Computed values

Q: What does PBEsol on HSE06 geometries give for a vacancy of In in bixbyite In2O3 [Ia-3] (charge +2, spin 3/2, on the In site with 6 O at a mean 2.19 Å, about C2 symmetry, nucleus: In with 6 O at 2.12 to 2.47 Å, 4.16 Å from the atom with the most spin, mean of 2 alike) (remark: a lower, rearranged state exists; the state is in doubt; the ground state is unsure; not a gapped ground state in this method; the isotropic part lacks core polarization)?
A: The isotropic hyperfine coupling constant a_iso for ¹¹⁵In is -15.3 MHz and the anisotropic ¹¹⁵In hyperfine interaction constant b (A∥ = a + 2b) is 0.42 MHz.